Task: estimate the MACE-MPA-0 (machine-learned potential) result for a Cd-on-Ga substitution in orthorhombic intermetallic Mg6ZnGa in Amm2, No. 38 (on 1 of 8 sublattice sites).
Answer: substitution energy 0.06 eV